Computed values

Task: estimate the optB88-vdW//r2SCAN+rVV10 result for the reaction RuO4 → RuO3* + O* at a full inhibitor layer of octylphosphonic acid (bound by OctPO3H2 → PC8H18O3* + ½ H2; 5.4 per nm²) on bare Cu(111) (1.48 nm² cell) (remark: not checked against measurements; a higher saddle may lie on the way; the inhibitors move aside, over an unknown barrier).
Answer: ΔE‡ relative to the separated reactants 1.85 eV, reaction barrier from the adsorbed state 2.29 eV and change in transition-state energy on inhibition, inhibited minus uninhibited, most favourable site on each surface 3.74 eV

Task: estimate the r2SCAN+rVV10 result for the reaction O-H* + HfCl4 → O-HfCl3* + HCl at a full inhibitor layer of butyltrihydroxysilane (bound by Si(nBu)(OH)3 + OH* → SiC4H11O3* + H2O; 4.2 per nm²), less one molecule per cell, on amorphous HfO2 surface bearing 6.7 OH groups per nm² (supercell area of 1.19 nm²) (remark: not checked against measurements; from a constrained structure, not a true saddle; one patch of a glass that a learned potential made; the reference layer relaxed to a lower form).
Answer: ΔE‡ relative to the separated reactants -0.57 eV, reaction barrier from the adsorbed state 1.04 eV and change in transition-state energy on inhibition, inhibited minus uninhibited, most favourable site on each surface 1.08 eV

Q: What does rev-vdW-DF2//r2SCAN+rVV10 give for the reaction AlCl3 → AlCl2* + Cl* at a full inhibitor layer of (dimethylamino)trimethylsilane (bound by SiMe3(NMe2) → SiC5H14N* + ½ H2; 2.0 per nm²) on bare Mo(110) slab (supercell area of 1.54 nm²) (remark: not checked against measurements; a higher saddle may lie on the way; the inhibitors move aside, over an unknown barrier)?
A: The ΔE‡ relative to the separated reactants is -2.13 eV and the change in transition-state energy on inhibition, inhibited minus uninhibited, most favourable site on each surface is 0.29 eV.

Task: estimate the rev-vdW-DF2//r2SCAN+rVV10 result for the reaction [C5HF6O2]* + Mo(CO)6 → [C5HF6O2]Mo(CO)5* + CO at a full inhibitor layer of hexafluoroacetylacetone (enol) (bound by Hhfac → C5HO2F6* + ½ H2; 2.8 per nm²), less one molecule per cell, on clean (100) surface of TiN (supercell area of 1.78 nm²) (remark: not checked against measurements; from a constrained structure, not a true saddle; its electronic state is in doubt).
Answer: ΔE‡ relative to the separated reactants 2.84 eV and reaction barrier from the adsorbed state 2.95 eV

Task: estimate the rev-vdW-DF2//r2SCAN+rVV10 result for the reaction CoCp(CO)2 → Co(C5H5)(CO)* + CO* (CoCp(CO)2 = dicarbonyl(cyclopentadienyl)cobalt) at a full inhibitor layer of (dimethylamino)trimethylsilane (bound by SiMe3(NMe2) → SiC5H14N* + ½ H2; 2.0 per nm²), less one molecule per cell, on bare Co(0001) slab (supercell area of 1.47 nm²) (remark: not checked against measurements).
Answer: ΔE‡ relative to the separated reactants -2.53 eV, reaction barrier from the adsorbed state 0.18 eV, change in transition-state energy on inhibition, inhibited minus uninhibited, most favourable site on each surface -0.14 eV and ΔEr for forming the adsorbed products from the non-interacting reactants -2.87 eV

Q: What does r2SCAN+rVV10 give for the reaction Mo(PhEt)2 → C16H19Mo* + H* (by C-H scission; Mo(PhEt)2 = bis(ethylbenzene)molybdenum) at a full inhibitor layer of butanethiol (bound by BuSH → C4H9S* + ½ H2; 6.1 per nm²), less one molecule per cell, on bare W(110) (1.48 nm² cell) (remark: not checked against measurements; a structure isn't fully relaxed; an unconfirmed saddle; the reference layer relaxed to a lower form)?
A: The ΔE‡ relative to the separated reactants is 1.06 eV and the change in transition-state energy on inhibition, inhibited minus uninhibited, most favourable site on each surface is 4.96 eV.

Q: What does rev-vdW-DF2//r2SCAN+rVV10 give for the reaction O-H* + AlHMe2 → O-AlHMe* + CH4 (AlHMe2 = hydridodimethylaluminium) at a full inhibitor layer of (dimethylamino)trimethylsilane (bound by SiMe3(NMe2) + H* → SiC3H9* + C2H7N; 0.7 per nm²) on methylated amorphous SiO2 (a model of SiOCH), with 2.8 Si-CH3 and 1.4 OH per nm² (1.45 nm² cell) (remark: not checked against measurements; one patch of a glass that a learned potential made; the slab may have a lower form)?
A: The ΔE‡ relative to the separated reactants is 0.68 eV, the reaction barrier from the adsorbed state is 1.44 eV, the change in transition-state energy on inhibition, inhibited minus uninhibited, most favourable site on each surface is 1.17 eV, the ΔEr for forming the adsorbed products from the non-interacting reactants is -1.44 eV and the reaction energy from the separated reactants to the separated products is -1.10 eV.

Q: What does r2SCAN+rVV10 give for the reaction Ta(NtBu)(NMe2)3 → C10H26N4Ta* + H* (by C-H scission; Ta(NtBu)(NMe2)3 = (tert-butylimido)tris(dimethylamido)tantalum) at a full inhibitor layer of butanethiol (bound by BuSH → C4H9S* + ½ H2; 5.7 per nm²) on bare Ru(0001) (1.57 nm² cell) (remark: not checked against measurements; a surface atom is drawn up, over an unknown barrier; from a constrained structure, not a true saddle)?
A: The ΔE‡ relative to the separated reactants is 4.70 eV, the reaction barrier from the adsorbed state is 5.45 eV and the change in transition-state energy on inhibition, inhibited minus uninhibited, most favourable site on each surface is 8.29 eV.

Task: estimate the r2SCAN+rVV10 result for the reaction O-[C3H9Si]* + Ru(EtCp)2 → O-Ru(EtCp)* + [C3H9Si]EtCp (Ru(EtCp)2 = bis(ethylcyclopentadienyl)ruthenium) at a full inhibitor layer of (dimethylamino)trimethylsilane (bound by SiMe3(NMe2) + H* → SiC3H9* + C2H7N; 3.3 per nm²), less one molecule per cell, on Si0.5Ge0.5(100) with Si-OH and Ge-H on every dimer, zigzagging between the two sides of the row (supercell area of 1.22 nm²) (remark: not checked against measurements; from a constrained structure, not a true saddle; one random arrangement of the alloy).
Answer: ΔE‡ relative to the separated reactants 4.44 eV and reaction barrier from the adsorbed state 5.37 eV